Calculated properties

isolated Ni adatom on monolayer MoS2 under 3% biaxial tensile strain; r2SCAN+rVV10; shortest interatomic distance to S at the top of the lowest hopping barrier 2.02 angstrom; vertical distance above the clean surface's outermost atom at the saddle of the minimum-barrier hop 0.99 angstrom; Bader charge at the saddle point of the lowest-barrier hop 0.40 e; abs(ms) of the adatom from Hirshfeld partitioning, saddle point of the lowest-barrier hop 0.00 μ_B
cubic indium phosphide (F-43m, No. 216), In-site Cu at a perfect 60° dislocation with In core, Burgers vector 1/2⟨110⟩, line along ⟨110⟩, glide plane (111), core structure: glide set, with a 5/7 ring and a single period, one defect per 16.7 Å of line; HSE06 on r2SCAN geometries (remark: not checked against measurements); most stable charge state at the dislocation core with the Fermi level at mid-gap 0.00 e; most stable charge state in the bulk with the Fermi level at mid-gap -2 e; charge transition level ε(0/-2) at the dislocation core, relative to the bulk VBM 1.00 eV; (0/-1) transition level above the bulk valence band maximum for the defect in bulk material 0.21 eV; (-1/-2) transition level above the bulk valence band maximum for the defect in bulk material 0.65 eV
amorphous In-Ga-Zn oxide (In:Ga:Zn = 2:1:2), hydroxyl's O at an O vacancy holding two H (charge +2); r2SCAN (remark: such values missed their lab check; a learned potential made the glass; some sites aren't minima in HSE06; some sites include a lasting rearrangement of the glass); ¹⁷O C_Q magnitude (mean of 7 sites) 5.02 MHz; minimum magnitude of the ¹⁷O quadrupolar coupling constant C_Q over 7 sites 3.42 MHz; ¹⁷O NMR quadrupolar coupling magnitude abs(C_Q), highest of 7 sites 6.44 MHz; standard deviation (1σ) of the magnitude of the ¹⁷O quadrupolar coupling constant C_Q over 7 sites 1.08 MHz
tetragonal rutile tin dioxide, C_O defect, net spin 1 μB at charge +3 and 0 μB at charge +2; HISS (remark: it has rearranged away from the named sites; the same atoms are lower as another defect; a lower electronic state was found; such values missed their lab check); ΔE_rel at q = +3, initial geometry q = +2 2.45 eV; ΔE_rel at q = +2, initial geometry q = +3 1.91 eV
ordered Hf0.5Zr0.5O2 (Pc, No. 7), (W_Hf–H_i) defect complex, polar orthorhombic phase, Hf and Zr in alternate (001) planes, charge +1, spin 1, about C1 symmetry, nucleus: Zr with 7 O at 2.03 to 2.27 Å, 3.37 Å from the atom with the most spin; DD-PBE0 on HSE06 geometries (remark: not checked against measurements); CQ(⁹¹Zr) 21.7 MHz
cubic vanadium (Im-3m, No. 229), F_i defect, under 1 bar each of HF and H2, if no compound forms; r2SCAN+rVV10 on rescaled r2SCAN geometries (remark: not checked against measurements; run without spin, though r2SCAN would give the crystal moments); common logarithm of the equilibrium F-to-host atom ratio in solid solution at 100 °C -6.7; common logarithm of the equilibrium F-to-host atom ratio in solid solution at 400 °C -5.6; common logarithm of the equilibrium F-to-host atom ratio in solid solution at 800 °C -5.0
AlN(10-10) with coadsorbed NH2 and H, one on each first-layer Al and N atom, respectively, Cl atom (bonded to B; accepting an H bond from N; one of 2 alike) of intact adsorbed BCl3, coverage 1.08 per nm²; PBEsol ΔSCF on r2SCAN+rVV10 geometries (remark: not checked against measurements); Cl 2p3/2 BE shift (reference: Cl attached to B in BCl3 vapor) -3.48 eV
clean Ge(001)-2×1, band of the antisymmetric Si-Cl stretch of Cl bonded to Si (mixed with the bend of GeH bonded to three Ge; 2 modes per cell) at the reacting site after the step SiH2Cl2(g) → SiHCl2* + H* (at the two atoms of one dimer (bare Ge and bare Ge)), 2.6 nm² cell; PBEsol (remark: the product may have lower forms); ⟨d⟩ of the stretching bonds 2.061 angstrom
amorphous In-Ga-O with In:Ga = 1:1, In atom (bonded to 6 O; 3.24 Å from the defect) at interstitial H (charge -1; as a hydroxyl; nearest metals Ga at 2.4 Å, In at 2.5 Å, In at 2.6 Å, Ga at 3.1 Å and In at 3.2 Å); r2SCAN (remark: such values missed their lab check, which had only other elements; a learned potential made the glass; metals trap two of the electrons, and in HSE06 such forms are almost never as stable as charge +1; includes a lasting rearrangement of the glass); nuclear quadrupole interaction constant C_Q(¹¹⁵In) 299 MHz; quadrupolar asymmetry parameter ηQ 0.23
clean m-ZrO2(-111), Cl atom (bonded to Al, and to Zr of the surface) of intact adsorbed AlMe2Cl, coverage 0.75 per nm²; r2SCAN on r2SCAN+rVV10 geometries; ground-state QTAIM charge of Cl -0.80 e; Bader charge of Cl with the core hole (hole charge included) -0.03 e; extra electrons in the adsorbate's Bader volumes with the core hole relative to the ground state (overestimate of charge transfer) 0.16
clean Co(0001) surface, Si atom (in SiH; bonded to H, and to 3 Co of the surface) of the adsorbed product of the step SiH2* → SiH* + H* (earlier: SiH4 dissociates at its bond to H, then the fragment gives H to the face), coverage 1.19 per nm²; r2SCAN ΔSCF on r2SCAN+rVV10 geometries (remark: not checked against measurements; the product may have lower forms); work-function-corrected Si 2p3/2 binding energy shift vs. Si with 4 bonded H neighbours in SiH4 vapour (Φ of the adsorbate-free surface added) -3.04 eV; silicon 2p3/2 chemical shift (initial-state part, relative to silicon bonded to 4 H in SiH4 vapour, after adding the work function of the surface without adsorbates) 1.28 eV; final-state (FS) term of the Si 2p3/2 CLS (ref. Si bound to 4 H in SiH4 gas, adsorbate-free surface WF added) -4.32 eV
sphalerite zinc selenide, (Li_Zn–H_i) defect complex, charge 0, C3v symmetry, local vibrational mode: the highest of 3, mainly a stretch of Se-H; RPBE at r2SCAN's lattice (remark: the cell may be too small); vibrational wavenumber in the harmonic approximation using a cell with 64 sites and a single k point 2236 cm⁻¹
vertically stacked bilayer of SnSSe over SnSe2 (SnSSe ordered Se-Sn-S from below) in AbC AbC stacking, sites lettered from the bottom, anions in capitals, strained to a common lattice; optB86b-vdW (remark: not checked against measurements); E_VBM − E_vac (top side) -6.335 eV; conduction-band minimum (CBM) measured from the upper-surface vacuum level -5.735 eV
interstitial O2 in a-InGaZnO with In:Ga:Zn = 5:1:3, at a site beside a void where it rests at charge 0 as a triplet O2 molecule, with O bonded to Zn at 2.18 Å, Zn at 2.28 Å, and O bonded to In at 2.60 Å; DD-PBE0 (remark: a learned potential made the glass; not checked against measurements, and a related check on crystals missed; one site in one model); (-/2-) thermodynamic transition level below the conduction band edge 0.52 eV
H adatom on the mixed Ru/Si-terminated (110) surface of CsCl-type RuSi with 8.2 Cl per nm² preadsorbed, 0.97 nm² cell; rev-vdW-DF2 (remark: this method missed its lab check on clean surfaces; the surface itself rearranges; the layer rearranges into a lower form than its reference; the search may have missed a lower arrangement of the layer); E_form (ref. H2(g)) 0.09 eV; adsorption energy relative to that on the clean surface (positive = destabilized) 0.31 eV
fluorinated m-HfO2(-111) at a coverage of 18.3 F atoms nm⁻², surface Hf atom (bonded to 7 O and F; 5.5 Å below the adsorbate-free surface's top heavy atom) beside intact adsorbed AlEt3, coverage 0.76 per nm²; HSE06 ΔSCF on r2SCAN+rVV10 geometries (remark: its lab check passed, but had no case like this; the surface is metastable, as it has a lower form; partly dissociated, with a bond stretched by over 18%; a bond of the surface opens; less sure for a transition metal in a compound); ΔEB(Hf 4f7/2) relative to the substrate line 0.07 eV
a-Si:H (10% H, H12Si108 cell), reaction Si-H + HBr → Si-Br + H2 of one molecule with one Si-H bond, at one 1.49 Å bond picked for a low transition state, with the attacked Si bonded to H at 1.49, Si at 2.32, Si at 2.32 and Si at 2.35 Å, and the leaving H to 1 Si; PBE0-D3(BJ) on r2SCAN+rVV10 geometries (remark: barely checked against measurements; a learned potential made the glass; other bonds change too; probably about 0.2 eV too low, to judge by coupled cluster on molecules; the highest of 3 saddles; a higher saddle may lie on the way); transition-state energy above the molecule's lowest state beside the bond 0.18 eV
aqueous conversion of [Y(C2H5O7P2)(H2O)6] (square antiprismatic, singlet, ligand bound by 2 phosphoryl O, protonated at alcohol O and phosphoryl O) to [Y(C2H5O7P2)(H2O)4] (capped trigonal prismatic, singlet, ligand bound by 3 phosphoryl O, protonated at alcohol O and phosphoryl O), balanced by liquid water; ligand, in any protonation state: 1-hydroxyethane-1,1-diphosphonate; LC-ωPBE-D3(BJ)/SMD//B3LYP-D4 with no outer waters (remark: not checked against measurements); ΔG⦵ at 25 °C -1.0 kJ/mol
wurtzite AlN with Zr on 6.25% of the cation sites and compensating vacancies on 2.08% of the cation sites, (0001) film at -3% biaxial strain, one quasi-random Al44Zr3N48 cell, lowest unconstrained path found for polarization reversal in 48 formula units; r2SCAN+rVV10 (remark: not checked against measurements); activation barrier for ferroelectric switching 71.6 meV per formula unit
amorphous In2O3, In atom (bonded to 6 O; 2.63 Å from the defect) at interstitial H (charge -1; as a hydroxyl; nearest metals In at 2.4 Å, In at 2.6 Å, In at 2.6 Å, In at 2.9 Å and In at 2.9 Å); r2SCAN (remark: not checked against measurements; a learned potential made the glass; it may ionize in a larger cell; metals trap two of the electrons, and in HSE06 such forms are almost never as stable as charge +1; includes a lasting rearrangement of the glass; without the cell's charged background, about 0.2 eV higher per unit of positive charge; with the core hole its sign may differ); initial-state In 1s core-level binding energy shift relative to the In average in the defect-free film -0.04 eV; defect-induced initial-state shift in the In 1s binding energy of the same atom 0.02 eV
reactant complex of the gas-phase ligand exchange Cu(acac)2 + Al(CH3)3 → Cu(acac)(CH3) + Al(acac)(CH3)2, doublet; acac: acetylacetonate; ωB97X-D3(BJ); ΔS with respect to the free reactants at 298 K and 1 bar -180.1 J/(mol K); q_Hirshfeld (first reactant fragment) 0.34 e; sum of atomic spin populations over the first reactant 1.00
zinc blende gallium phosphide (F-43m, No. 216), Cr_Ga defect, in its lowest form at each charge; r2SCAN (remark: not checked against measurements); relaxation volume of the defect with charge 0 0.0 Å3; lowest (most negative or least positive) strain derivative of the formation energy among defect orientations, (001) biaxial tension, q = 0 -36 meV/%; biaxial strain coefficient of the defect formation energy ((001) plane, tensile positive), highest value over all orientations, charge state 0 18 meV/%; strain derivative of the defect formation energy for uniaxial stress along [110] (tensile strain positive), charge state 0, minimum over defect orientations -53 meV/%; strain derivative of the defect formation energy for uniaxial stress along [110] (tensile strain positive), charge state 0, maximum over defect orientations 17 meV/%
amorphous In-Zn oxide (In:Zn = 2:1), O atom (bonded to 4 In; 3.65 Å from the defect) at interstitial H (charge +1; as a hydroxyl; nearest metals Zn at 2.4 Å, In at 2.6 Å, Zn at 2.8 Å, In at 2.9 Å and In at 2.9 Å); r2SCAN (remark: not checked against measurements; a learned potential made the glass; without the cell's charged background, about 0.2 eV higher per unit of positive charge; with the core hole its sign may differ); initial-state O 1s core-level binding energy shift relative to the O average in the defect-free film -0.43 eV; defect-induced initial-state shift in the O 1s binding energy of the same atom 0.09 eV
sinoite (disilicon dinitride oxide), Cr_Si defect, charge -2, spin 2, about C1 symmetry, nucleus: Si with 1 O at 1.58 Å and 3 N at 1.74 to 1.75 Å, 2.98 Å from the atom with the most spin; DD-PBE0 on HSE06 geometries; N↑ − N↓ in the atom's Voronoi cell 0.012 electrons
reaction MoCp2Cl2* → MoCp2Cl* + Cl* on Mo(110) precovered with 11.4 H per nm², 1.75 nm² cell; rev-vdW-DF2 (remark: this method missed its lab check on clean surfaces' barriers; an adsorbed state may be short-lived); forward barrier Ea,fwd, referenced to the adsorbed reactant 0.03 eV
α-quartz germanium dioxide (P3_121, No. 152), Pb_Ge defect; r2SCAN; nearest-neighbour Pb–O distance, charge state +1 1.98 angstrom; off-centre displacement of the Pb atom at charge +1 0.59 angstrom; nearest-neighbour Pb–O distance, charge state -2 2.21 angstrom; off-centre displacement of the Pb atom at charge -2 0.72 angstrom
Ga dangling bond with two Sb and one O back-bond near the Al2O3/Ga-terminated GaSb(001) interface, 0.2 Å into the GaSb from interface 1, the upper cation-terminated (001) face of GaSb against Al2O3, total charge 0, reaction: Ga• + H2O → Ga-OH + H; HISS + transition-state theory with a kT/h prefactor (remark: one path at one site in one model; the released atom ends up bonded, not free; more than one step, with one saddle converged; the reactants have a lower arrangement; not checked against measurements); log10 of the ZPE-corrected forward rate constant in s⁻¹ at 125 °C 8.2; log10 of the ZPE-corrected forward rate constant in s⁻¹ at 400 °C 10.4
amorphous Ga-Zn-O with Ga:Zn = 1:5, Zn atom (bonded to 4 O; 2.45 Å from the defect) at interstitial H (charge +1; as a hydroxyl; nearest metals Zn at 2.4 Å, Zn at 2.5 Å, Zn at 2.6 Å, Zn at 2.8 Å and Zn at 2.8 Å); r2SCAN (remark: such values missed their lab check; a learned potential made the glass); electric quadrupole interaction constant C_Q(⁶⁷Zn) 17.2 MHz; quadrupolar asymmetry parameter ηQ 0.73
cubic ordered ZnSe0.25S0.75 (P-43m, No. 215), B_S defect, an ordered alloy; DD-RSH-CAM (remark: this charge state isn't settled); nearest-neighbour B–S distance, charge state +5 1.81 angstrom; off-centre displacement of the B atom at charge +5 2.85 angstrom; nearest-neighbour B–S distance, charge state +3 1.83 angstrom; off-centre displacement of the B atom at charge +3 2.37 angstrom; nearest-neighbour B–Zn distance, charge state 0 2.18 angstrom; off-centre displacement of the B atom at charge 0 0.09 angstrom
amorphous InGaZnO4 with 6.9 OH/nm², band of the O-H stretch of OH bonded to Ga and In (one mode per cell) at the reacting site before the step O-H* + SiH3(NiPr2) → O-SiH3* + HNiPr2, 1.2 nm² cell; PBEsol (remark: not checked against measurements; one small patch, and a learned potential made the glass); infrared intensity I⊥ (per cell, field perpendicular to the surface plane) 12 km/mol
interstitial H near the interface of SiO2 on relaxed Si0.25Ge0.75(001), 5.7 Å into the amorphous SiO2 from interface 2, bonded to 1 O at charge +1, bonded to 1 Si at charge -1; r2SCAN (remark: one site in one model; shallow levels aren't counted; its depth differs with its charge); stable charge state across the Si0.25Ge0.75 band gap -1 e
short-circuited TiC(111)/Ga0.67Sc0.33N(0001)/TiC(111) capacitor with a wurtzite film and Ti-terminated electrodes, 8 cation planes thick, ordered alloy with zigzag chains of the rarer cation, rock-salt TiC strained to fit the film, single domain; HSE06 band edges on the r2SCAN+rVV10 line-up (remark: this method missed its lab check; the electrode is strained by up to 6.3%; an interface reacted; rough, as the potential in the film isn't linear); electron SBH at the interface on the tail side of the polarization vector 1.54 eV; Φn (P pointing toward the interface) 1.00 eV; p-type Schottky barrier with polarisation pointing away from the interface 2.74 eV; EF − EV at the interface that the polarisation points towards 3.28 eV